Calculated properties

Calculations on perovskite CaTiO3 ((001) film at +3% biaxial strain, space group Pmn21, pseudocubic axes a ≤ b, single domain at 0 K and fixed strain) with LDA (remark: the same calculation in r2SCAN+rVV10 missed its lab check; the cell is polar, so this may be a frozen ferroelectric's response; r2SCAN+rVV10 overestimates undoped CaTiO3's permittivity) yield a ⟨εs⟩ of 52.9, a static out-of-plane permittivity of 54.2, an εs along a of 52.3, a b-axis static dielectric constant of 52.3 and a static dielectric tensor component εcc of 54.2.
Calculations on polar o-HfO₂ with 12.5% of the cations replaced by Gd and 3.12% of the O sites left vacant as compensation ((111)-oriented film at +2% biaxial strain, single Hf₂₈Gd₄O₆₂ special quasirandom structure) with PBEsol (remark: not checked against measurements) yield a mean static dielectric constant at fixed strain of 28.9, an out-of-plane static dielectric constant at fixed strain of 28.9, a direction-averaged optical permittivity of 5.00, an εa at fixed strain (static, long axis) of 22.5, a constant-strain static dielectric constant, b-axis component of 29.3 and a static k value along the polar c axis at fixed strain of 34.9.
With r2SCAN, we obtain for P42/nmc tetragonal Hf₀.₅Zr₀.₅O₂, La on 6.25% of cation sites, compensating O vacancies on 1.56% of O sites (lattice-matched to the polar phase's (111) plane under -2% biaxial strain, own minimum-energy orientation, cation disorder from a single Hf₁₅Zr₁₅La₂O₆₃ SQS) (remark: the same calculation in r2SCAN+rVV10 missed its lab check; the tetragonal cell is distorted, and is tetragonal only on average) a mean static dielectric constant at fixed strain of 30.0, a static κ normal to the film at fixed strain, fourfold axis about 55° off the film normal of 30.3, a minimum principal static dielectric constant (clamped, constant strain) of 19.1, an intermediate principal static κ at fixed strain of 31.7 and a largest eigenvalue of the static dielectric tensor at fixed strain of 39.2.
Calculations on Pca2₁ ZrO₂ with In on 3.12% and Ta on 3.12% of the cation sites (relaxed lattice parameters and positions (zero stress), one Zr₃₀InTaO₆₄ SQS, no configurational averaging) with r2SCAN+rVV10 yield a mean static dielectric constant at fixed strain of 25.0, an εa at fixed strain (static, long axis) of 21.5, a constant-strain static dielectric constant, b-axis component of 27.0 and a static k value along the polar c axis at fixed strain of 26.7.